First-principles data

Q: What does transition-state theory on rev-vdW-DF2//r²SCAN+rVV10 (no better than guessing on published processes) give for the initial uptake of bis(ethylcyclopentadienyl)ruthenium after the inhibitor (dimethylamino)trimethylsilane (100 Pa; a layer with a one-molecule gap in each cell wherever it stays, which leaves SiOCH with none) on TiN(111), with a full layer of NH in the places of the next N versus methylated amorphous SiO2 (a model of SiOCH), with 2.8 Si-CH3 and 1.4 OH per nm² (precursor partial pressure 10 Pa) (remark: this method missed its lab check on sticking probabilities; first steps on ideal surfaces, not a film's selectivity; one patch of a glass that a learned potential made; the slab may have a lower form; this approach missed its lab check on selectivity; uptake on NH-covered TiN may be too low; uptake on SiOCH may be too high)?
A: The log10 of the uptake rate on NH-covered TiN over that on SiOCH (250 °C) is -7.3 and the log10 of the uptake rate on NH-covered TiN over that on SiOCH (350 °C) is -6.6.